First-principles data

1. H-phase Ti2AlC: r2SCAN+D4 heat of formation -0.8 eV per atom
2. hexagonal La2O2S (space group P-3m1), r²SCAN-relaxed geometry: G0W0@r2SCAN computed E_gap 4.8 eV
3. vacancy-ordered double perovskite Cs2SnBr6 (space group Fm-3m): LDA computed E_gap 0.9 eV
4. NbCo3 intermetallic (space group P6_3mc): B3LYP heat of formation 0.0 eV per atom [observed: NbCo3 (phase not stated): formation enthalpy = -14.1 kcal/mol (298 K)]